Simulation summary

## α-cristobalite SiO2(101) with 4.9 single silanols per nm², loss peak (mostly the O-H stretch of OH bonded to Hf; the higher in wavenumber of 2 such) in the infrared difference spectrum (after less before, reacting groups only, field normal to the surface, 20 cm-1 line width) of the step Hf-O-H* + TiCl4 → Hf-O-TiCl3* + HCl (earlier: HfCl4 binds at O-H and loses Cl as HCl, then H2O replaces the grafted group's Cl with OH, releasing HCl (three times)), 1.6 nm² cell
r2SCAN+rVV10 results
remark: such values missed their lab check in r2SCAN+rVV10; the product may have lower forms
harmonic wavenumber: 3928 cm-1